## diamond cubic Si in Fd-3m, substitutional Se neighboring interstitial N, charge +1, Cs symmetry, local vibrational mode: the 3rd highest of 3, mostly of atoms other than the defect's N
HSE06 at r2SCAN's lattice results
harmonic mode frequency ω (64-site supercell, Brillouin zone sampled at one point): 610 cm-1

## hydroxylated α-cristobalite SiO2(101) (single silanols, 4.9 OH/nm²), band of the O-H stretch of weakly hydrogen-bonded OH bonded to Si (2 modes per cell) at the reacting site after the step O-H* + Si(nPr)(OMe)3 → O-Si(nPr)(OMe)2* + MeOH, 1.6 nm² supercell
PBEsol results
remark: such values missed their lab check in r2SCAN+rVV10; the product may have lower forms
intensity-weighted centroid of the harmonic frequencies: 3555 cm-1

## hydroxylated monoclinic HfO2(-111) with terminal and bridging OH densities of 2.3 and 2.3 nm⁻² respectively, band of the Hf-Cl stretch of Cl bonded to Hf (mixed with the skeletal bend at Hf bonded to seven O; 2 modes per cell) at the reacting site after the step O-HfCl3* + H2O → O-HfCl2(OH)* + HCl (earlier: HfCl4 binds at O-H and loses Cl as HCl), 1.3 nm² supercell
r2SCAN+rVV10 results
remark: such values missed their lab check in r2SCAN+rVV10; the product may have lower forms; less sure, as it couples to atoms that were held
intensity-weighted centroid of the harmonic frequencies: 359 cm-1
vibrational wavenumber in the harmonic approximation with hydrogen exchanged for deuterium: 353 cm-1